DFT results

Formula; Space group; Case; Functional; Remark; Result; experiment
CaCuS2; P4/mmm, tetragonal; -; PBEsol; -; energy of formation -1.1 eV per atom; -
rock-salt CaO; -; uniaxial strain ε = -1.6% along [111]; rev-vdW-DF2; -; calculated band gap 3.6 eV; unstrained CaO (Fm-3m): band gap = 6.9 eV (direct, from optical data)
Pb2CdTe3; P-3m1, trigonal; -; r2SCAN; doubtful: the gap is so narrow that the bands may be inverted; hole mass (harmonic mean over directions) 0.372 m_e; -
Cd2STe; P-4m2, tetragonal; -; PBEsol; -; elastic Debye temperature 179.8 K; -